Rb3CuBr5 in I422 was studied in r²SCAN+U+rVV10, where its net spin moment equals 0.1 μB per atom. Within r²SCAN+U, Ag₃NpF₈ in I4/mmm is found to have a net spin moment of 0.2 μB per atom.